DFT results

| formula | space group | method | width of the energy range where the principal components of Re ε differ in sign [eV] | mean ε2 over 800–2500 nm (interband only, no Drude term) |
|---|---|---|---|---|
| W2V2Nb3 | C2/m | r²SCAN | 0.00 | 39 |